According to HISS, Sn on Si's site next to a vacancy of O in α-quartz SiO2 (P3221) (net spin 0 μB at charge +2 and 1 μB at charge +1) (remark: it has rearranged away from the named sites; one charge is never the lowest (negative U); an unsure charge correction; such values missed their lab check) has a vertical PL energy, conduction band electron captured by the defect at q = +2 of 2.99 eV, a vertical optical ionization energy, electron to the conduction band, initial charge state +1 of 8.44 eV, a vertical emission energy for recombination of a valence band hole with the defect in charge state +1 of 0.54 eV and an optical ionization energy (vertical) for hole detrapping from charge +2 of 5.98 eV.